Computed values

r²SCAN gives MgIrPdZn (F-43m) an average Mg Bader charge of 1.61 e, an average Ir Bader charge of -1.34 e, an average Pd Bader charge of -0.72 e and an average Zn Bader charge of 0.45 e.